We ran DFT (PBEsol) on the (010) Mg₂NiGa₃ surface in Cmcm (12.7 Å thick film) and found that its DOS near EF (about ±0.2 eV) is 0.435 states/eV per atom. We ran DFT (PBEsol) on the (101̄0) Sc₂ZrAl₆ surface in P6/mmm (13.3 Å thick film) and found that its DOS near EF (about ±0.2 eV) is 0.475 states/eV per atom. We ran HSE06 hybrid DFT on a (10-10) film of TaAu5 (about 13 Å thick ({11-20} on the underlying hexagonal axes), with Pd for the outermost Au) and found that its DOS near EF (about ±0.2 eV) is 0.334 states/eV per atom. When the (110) Co₂ZnSi surface in P4/mmm (3.8 Å thick film) is calculated with optPBE-vdW, the DOS near EF (about ±0.2 eV) is 1.253 states/eV per atom. When the (110) surface of Sc5Ir4Pd in P4/mmm (6.7 Å film) is calculated with r2SCAN meta-GGA, the DOS near EF (about ±0.2 eV) is 0.538 states/eV per atom. When the (100) Ti₂Te surface in I4/mmm (8.7 Å thick film) is calculated with r2SCAN+SOC, the DOS near EF (about ±0.2 eV) is 0.910 states/eV per atom. When InGa₂N₂As in P3m1 is calculated with HSE06 hybrid DFT, the DOS near EF (about ±0.2 eV) is 0.070 states/eV per atom. When the (110) PtNi₅ surface in P4/mmm (7.3 Å thick film) is calculated with DFT (PBEsol), the DOS near EF (about ±0.2 eV) is 1.723 states/eV per atom, the spin polarization near EF is -73.75 % and the largest atomic spin magnetic moment is 0.745 Bohr magnetons.